Simulation summary

CoC2N2SeS (space group Cm) was studied in PBEsol+DMFT, where its maximum long-time d-shell magnetic moment in the paramagnetic phase equals 2.783 μ_B and its largest equal-time local magnetic moment of any d shell equals 2.839 μ_B. Rh1 Sn2 (space group Fm-3m) was studied in PBEsol+DMFT, where its maximum long-time d-shell magnetic moment in the paramagnetic phase equals 0.000 μ_B, its largest equal-time local magnetic moment of any d shell equals 1.108 μ_B and its ratio of the quasiparticle effective mass to the band mass equals 1.031. Cs2KMoBrF5 (space group I4mm) was studied in PBEsol+DMFT, where its maximum long-time d-shell magnetic moment in the paramagnetic phase equals 2.860 μ_B and its largest equal-time local magnetic moment of any d shell equals 2.969 μ_B. Within PBEsol+DMFT, Fe1 Li1 O6 Sn2 (space group R3) (remark: not the ground state) is found to have a maximum long-time d-shell magnetic moment in the paramagnetic phase of 4.733 μ_B and a largest equal-time local magnetic moment of any d shell of 4.758 μ_B. cubic perovskite SrFeO<sub>3</sub> was studied in PBEsol+DMFT, where its maximum long-time d-shell magnetic moment in the paramagnetic phase equals 3.704 μ_B and its largest equal-time local magnetic moment of any d shell equals 3.871 μ_B. N3 Ti1 Zr2 (space group Immm) was studied in PBEsol+DMFT, where its maximum long-time d-shell magnetic moment in the paramagnetic phase equals 0.126 μ_B, its largest equal-time local magnetic moment of any d shell equals 1.437 μ_B and its ratio of the quasiparticle effective mass to the band mass equals 1.135. TiSn3S5Se3 (space group P3m1) was studied in PBEsol+DMFT, where its maximum long-time d-shell magnetic moment in the paramagnetic phase equals 0.000 μ_B and its largest equal-time local magnetic moment of any d shell equals 1.425 μ_B. Cu2 Pd1 Ti1 (space group P4/mmm) was studied in PBEsol+DMFT, where its maximum long-time d-shell magnetic moment in the paramagnetic phase equals 0.791 μ_B, its largest equal-time local magnetic moment of any d shell equals 1.756 μ_B and its ratio of the quasiparticle effective mass to the band mass equals 1.494. Within PBEsol+DMFT, HfTi2SSe5 (space group P3m1) (on the lattice of HfSn2SSe5) is found to have a maximum long-time d-shell magnetic moment in the paramagnetic phase of 0.051 μ_B and a largest equal-time local magnetic moment of any d shell of 1.430 μ_B. Within PBEsol+DMFT, Co4 Ge1 (space group I4/m) is found to have a maximum long-time d-shell magnetic moment in the paramagnetic phase of 0.591 μ_B, a largest equal-time local magnetic moment of any d shell of 1.537 μ_B and a ratio of the quasiparticle effective mass to the band mass of 1.995. Ru3 W5 (space group Pm) (on the lattice of W5Mo3) was studied in PBEsol+DMFT, where its maximum long-time d-shell magnetic moment in the paramagnetic phase equals 0.123 μ_B, its largest equal-time local magnetic moment of any d shell equals 1.567 μ_B and its ratio of the quasiparticle effective mass to the band mass equals 1.097. Within PBEsol+DMFT, L10 PtMn (-0.8% uniaxial strain along [001]) is found to have a maximum long-time d-shell magnetic moment in the paramagnetic phase of 3.935 μ_B and a largest equal-time local magnetic moment of any d shell of 4.040 μ_B.